Calculated properties

Formula & Symmetry & System & Method & Separation of the hafnium–oxygen neighbours most extended by the load at 0% applied tensile strain [Å] & Separation of the hafnium–oxygen neighbours most extended by the load at 1.2% applied tensile strain [Å] & Separation of the hafnium–oxygen neighbours most extended by the load at 3% applied tensile strain [Å] & Separation of the hafnium–oxygen neighbours most extended by the load at 6% applied tensile strain [Å] & Separation of the hafnium–oxygen neighbours most extended by the load at 9% applied tensile strain [Å] \\
\hline
hafnium oxide (HfO$_2$) & P2$_1$/c, No. 14 & baddeleyite lattice, a < b < c, β = 100°, 1D strain perpendicular to the (100) planes, laterally clamped & r2SCAN & 2.231 & 2.244 & 2.262 & 2.294 & 2.343 \\